Computed values

- orthorhombic InPdSn [Cmce], (101) surface: r²SCAN workfunction 4.50 eV
- tetragonal CdCuGeLiS₄ [I4̄]: HSE06 calculated lowest direct bandgap 2.48 eV, calculated E_gap with SO coupling 2.47 eV
- Sr2(CN2)F2 [P63/mmc]: r2SCAN+rVV10 volume 16.6 Å^3/atom
- Ca4Ni4MoO3(PO4)(P2O7)3 [P1]: r2SCAN+U maximum on-site magnetic moment 1.75 μB, magnetisation μ_0M 0.02 T, energy by which FM order is favored over the best competing order -21 meV per magnetic atom
- orthorhombic C [Immm]: r2SCAN+rVV10 net spin moment 0.00 Bohr magnetons per atom
- orthorhombic InLiSe₄Zn₂ [Pmn2₁]: HSE06 volume 24.6 Å^3/atom
- monoclinic Na₇O₂₄P₇Y₂ [P2/c]: r²SCAN shear modulus G 26 GPa, Young's modulus E 66 GPa
- tetragonal LiNa₁₄ [P4₂/mnm], (100) surface: r²SCAN surface energy per unit area 0.25 J m-2
- trigonal Hf₂InN₃ [P3̄m1]: r²SCAN calculated density 10.07 g/cm³, energy above the convex hull of competing phases 144 meV atom⁻¹, E_coh 6.24 eV atom⁻¹
- half-Heusler CoHfSb, (100) surface, no spin: r2SCAN+rVV10 surface energy per unit area 2.40 J m-2
- tetragonal SSeTa₅ [P4/nmm]: r2SCAN+D4 net spin moment 0.00 Bohr magnetons per atom
- monoclinic GeLiSe₂ [C2/m]: r²SCAN E_f -0.70 eV atom⁻¹
- orthorhombic BeHfO₃ [Pnma]: HSE06 calculated lowest direct bandgap 6.57 eV
- triclinic Cd₇Hg₈O₁₆Pd [P1̄]: HSE06 volume 16.4 Å^3/atom
- triclinic AlF₁₉H₂₀Mg₃O₂₁Zn₁₆ [P1]: r²SCAN position of the hole polaron level relative to the valence band edge 2.54 eV, self-trapping energy E_ST of a hole 1.02 eV
- orthorhombic As₂Zr [Pnma]: r²SCAN calculated density 6.95 g/cm³, energy above the convex hull of competing phases -71 meV atom⁻¹, E_coh 4.77 eV atom⁻¹, density of states at the Fermi energy 0.12 per eV per atom